a-In0.8Nb0.2O1.7 on Si / r2SCAN meta-GGA (remark: a learned potential made the glass; this method failed its lab check) / dielectric film density 6.025 g/cm3 / ε_inf (insulator) 4.207
a-LuO1.09N0.27 on 4H-SiC / r2SCAN meta-GGA (remark: a learned potential made the glass) / dielectric film density 9.564 g/cm3 / ε_inf (insulator) 4.248
a-La0.8Hf0.2O0.97N0.42 on 4H-SiC / r2SCAN meta-GGA (remark: a learned potential made the glass) / dielectric film density 6.536 g/cm3 / ε_inf (insulator) 4.896
a-Al2Mg2O5 on Ga2AsP / r2SCAN meta-GGA (remark: a learned potential made the glass; this method failed its lab check) / dielectric film density 2.834 g/cm3 / ε_inf (insulator) 2.681